| compound | space group | system | method | result |
|---|---|---|---|---|
| Ag2La3In | P4/mmm | - | SevenNet-0 (machine-learned potential) | enthalpy of formation -0.36 eV atom⁻¹ |
| monoclinic FeMn3B4 | Pm, #6 | - | AM05 | density of states within about 0.4 eV of the Fermi energy 0.547 states/eV per atom; degree of spin polarisation around EF -13.25 %; highest spin moment of any atom 1.967 Bohr magnetons |
| La2Al2Se3S | Pm | - | r²SCAN | mean atomic volume 23.8 Å^3/atom |
| LaPd2Au | R-3m | - | WC | density of states within about 0.2 eV of the Fermi energy 0.415 states/eV per atom; mean Fermi velocity ⟨vF⟩ 6.330 10⁵ m/s |
| cubic Zr3GeO8 | P-43m, #215 | - | AK13 | electron effective mass m* 4.00 m₀ |
| hexagonal AuSrSi | P63/mmc, #194 | - | PBEsol | room-temperature resistivity 30.3 micro-ohm cm |
| orthorhombic SnHfGe2O8 | Cmmm, #65 | - | r2SCAN0 | calculated E_gap 4.89 eV |
| AlNbO4 | Pnc2 | +0.8% uniaxial strain along [100] | vdW-DF-cx | E_strained − E_unstrained 0.561 meV atom⁻¹; axial stress under uniaxial loading (tensile positive) 2.462 GPa |